Computed values

compound & symmetry & system & functional & result \\
\hline
tetragonal Ti$_{2}$Co$_{2}$Pd & P4/mbm & - & DFT-PBEsol & volume 13.0 Å3/atom \\
1T-SiTe$_{2}$ & - & copper atom occupying a silicon lattice site, 1 in 9 & rev-vdW-DF2 & density of states within about 0.4 eV of the Fermi energy 0.449 states/eV per atom \\